Calculated properties

formula & system & theory & remark & result \\
\hline
amorphous In-Ga-Zn oxide (In:Ga:Zn = 3:1:2) & O atom (bonded to 1 In, 1 Ga and 1 Zn; 3.26 Å from the defect) at an O vacancy holding one H (charge +1; as H on metal; the missing O was bonded to 3 In; nearest metals In at 2.1 Å, In at 2.2 Å, In at 2.6 Å, Zn at 3.3 Å and Zn at 3.5 Å) & LAK on r2SCAN geometries & such values missed their lab check; a learned potential made the glass & NQCC C_Q for ¹⁷O 4.70 MHz \\
a-InGaZnO$_4$ model prepared by cooling at 3 K/ps & O atom (bonded to 2 In and 1 Zn; 2.99 Å from the defect) at an O vacancy holding one H (charge +1; as H on metal; the missing O was bonded to 1 In, 1 Ga and 2 Zn; nearest metals Ga at 1.9 Å, Zn at 2.1 Å, Zn at 2.5 Å, In at 2.6 Å and Ga at 3.5 Å) & LAK on r2SCAN geometries & such values missed their lab check; a learned potential made the glass & NQCC C_Q for ¹⁷O 5.23 MHz \\
amorphous In-Ga-Zn oxide (In:Ga:Zn = 1:1:2) & O atom (bonded to 1 In and 2 Ga at 1.81 to 2.38 Å), defect-free, quenched sample 2 & LAK on r2SCAN geometries & such values missed their lab check; a learned potential made the glass & NQCC C_Q for ¹⁷O 4.30 MHz \\
amorphous In-Ga-Zn oxide (In:Ga:Zn = 2:1:1) & O atom (bonded to 3 In at 2.04 to 2.10 Å), defect-free, quenched sample 4 & r²SCAN & such values missed their lab check; a learned potential made the glass & NQCC C_Q for ¹⁷O 4.25 MHz; asymmetry parameter η of the electric field gradient tensor 0.66 \\
amorphous indium gallium oxide with an atomic In:Ga ratio of 1:1 & O atom (bonded to 1 In and 2 Ga; to 2 In and 2 Ga without the defect; 2.83 Å from the defect) at an O vacancy (charge 0; the missing O was bonded to 2 In and 1 Ga; nearest metals Ga at 1.5 Å, In at 1.7 Å, In at 2.7 Å, Ga at 3.1 Å and Ga at 3.2 Å) & r²SCAN & such values missed their lab check; a learned potential made the glass & NQCC C_Q for ¹⁷O 4.47 MHz; asymmetry parameter η of the electric field gradient tensor 0.09 \\
amorphous indium zinc oxide with an atomic In:Zn ratio of 1:3 & O atom (bonded to 2 In and 2 Zn at 1.92 to 2.17 Å), non-defective cell, melt-quench realization 2 & r2SCAN with semicore states & such values missed their lab check; a learned potential made the glass & NQCC C_Q for ¹⁷O -2.07 MHz \\
amorphous In-Ga-Zn oxide (In:Ga:Zn = 4:2:3) & O atom (bonded to 2 In, 1 Ga and 1 Zn at 1.85 to 2.25 Å), defect-free, quenched sample 5 & LAK on r2SCAN geometries & such values missed their lab check; a learned potential made the glass & NQCC C_Q for ¹⁷O -1.90 MHz \\
amorphous oxide with a metal composition of In:Ga:Zn = 3:1:1 & O atom (bonded to 3 In; 3.94 Å from the defect) at an O vacancy (charge +2; the missing O was bonded to 2 In and 2 Zn; nearest metals In at 2.0 Å, Zn at 2.3 Å, Zn at 2.3 Å, In at 3.0 Å and Zn at 3.4 Å) & LAK on r2SCAN geometries & such values missed their lab check; a learned potential made the glass; includes a lasting rearrangement of the glass & NQCC C_Q for ¹⁷O 3.98 MHz \\
amorphous indium gallium oxide with an atomic In:Ga ratio of 2:1 & O atom (bonded to 1 In and 2 Ga; 3.72 Å from the defect) at interstitial H (charge -1; as a hydroxyl; nearest metals Ga at 2.4 Å, In at 2.6 Å, In at 2.6 Å, Ga at 2.8 Å and In at 2.9 Å) & HSE06 on r2SCAN geometries & such values missed their lab check; a learned potential made the glass; metals trap two of the electrons, and in HSE06 such forms are almost never as stable as charge +1 & NQCC C_Q for ¹⁷O 5.43 MHz \\
amorphous In-Ga-Zn oxide (In:Ga:Zn = 5:1:3) & O atom (bonded to 2 In, 1 Ga and 1 Zn; 3.04 Å from the defect) at an O vacancy (charge 0; the missing O was bonded to 2 In and 1 Zn; nearest metals In at 1.4 Å, In at 2.1 Å, Zn at 2.2 Å, In at 3.2 Å and Zn at 3.3 Å) & r²SCAN & such values missed their lab check; a learned potential made the glass & NQCC C_Q for ¹⁷O 2.01 MHz; asymmetry parameter η of the electric field gradient tensor 0.77 \\